Computed values

DFT-PBEsol gives Sn7C7Si2 (P3m1) a near-Fermi-level density of states (DOS, window half-width ≈ 0.4 eV) of 0.260 states/eV per atom.
MS1 gives Cu2STe (R3m) (at 4.5 GPa) a near-Fermi-level density of states (DOS, window half-width ≈ 0.4 eV) of 0.650 states/eV per atom.
PBEsol+D3(BJ) gives InLaSe₂ (Pm) a near-Fermi-level density of states (DOS, window half-width ≈ 0.4 eV) of 0.093 states/eV per atom.
AM05 gives FeSi₅ (I4/mcm) a near-Fermi-level density of states (DOS, window half-width ≈ 0.4 eV) of 0.485 states/eV per atom.
DFT (LDA) predicts that VF₃ (vanadium trifluoride) (Pm3̄m) (up-up-down-down spin configuration) has a near-Fermi-level density of states (DOS, window half-width ≈ 0.4 eV) of 0.636 states/eV per atom, a maximum site-projected spin moment of 1.429 μB and a relative energy (FM start = 0) of 7.373 meV per V atom.
DFT-r2SCAN gives Ag2MnGaSe4 (Aem2) a near-Fermi-level density of states (DOS, window half-width ≈ 0.4 eV) of 0.359 states/eV per atom, a near-EF spin polarization of 55.65 % and a maximum site-projected spin moment of 4.159 μB.
r2SCAN+D3(BJ) predicts that Ti₃AlC₂ (titanium aluminium carbide 312) (P6₃/mmc) (strained +1.5% in shear between [11̄00] and [0001]) has a near-Fermi-level density of states (DOS, window half-width ≈ 0.4 eV) of 0.294 states/eV per atom, an E(ε) − E(0) of 1.187 meV/atom and a shear stress τ of 2.042 GPa.
DFT-PBEsol gives NiO₂Rb₃ (P4₂/mnm) (spin-paired calculation) a near-Fermi-level density of states (DOS, window half-width ≈ 0.4 eV) of 0.928 states/eV per atom and a ΔE relative to the ferromagnetic (FM) start of 202.1 meV per Ni atom.
DFT-r2SCAN gives Al₆CaEu₂Ge₆ (P3̄1m) a near-Fermi-level density of states (DOS, window half-width ≈ 0.4 eV) of 0.933 states/eV per atom, a near-EF spin polarization of 90.07 % and a maximum site-projected spin moment of 6.471 μB.
DFT-HSE06 gives Hf3TiRh4Si4 (Pm) a near-Fermi-level density of states (DOS, window half-width ≈ 0.4 eV) of 0.458 states/eV per atom.
DFT-r2SCAN gives Co₃Nb₂NiSi₆ (R3m) (using the V₂Co₃NiSi₆ cell parameters) a near-Fermi-level density of states (DOS, window half-width ≈ 0.4 eV) of 0.334 states/eV per atom.
DFT-PBEsol gives FeCo4Pt8 (C2/m) (at 8 GPa) (remark: doubtful: the average over energy may be far from the value at the Fermi level itself, and can even change the other way) a near-Fermi-level density of states (DOS, window half-width ≈ 0.4 eV) of 1.074 states/eV per atom.
DFT-r2SCAN gives Hf₅In₁₁ (P4mm) (using the Ti₅In₁₁ cell parameters) a near-Fermi-level density of states (DOS, window half-width ≈ 0.4 eV) of 0.345 states/eV per atom.
DFT-PBEsol predicts that AgCuPdSe₄ (Imma) has a near-Fermi-level density of states (DOS, window half-width ≈ 0.4 eV) of 0.610 states/eV per atom.
DFT-r2SCAN predicts that Cd₄Hg₃S₂Se₅ (R3m) has a near-Fermi-level density of states (DOS, window half-width ≈ 0.4 eV) of 0.338 states/eV per atom.
DFT-r2SCAN predicts that CoNiPd₂Sb₈ (P1̄) (biaxial ε∥ = -0.75%, (001) plane) has a near-Fermi-level density of states (DOS, window half-width ≈ 0.4 eV) of 0.410 states/eV per atom, an E(ε) − E(0) of 1.573 meV/atom and a mean in-plane stress σ∥ (positive = tensile) of -1.576 GPa.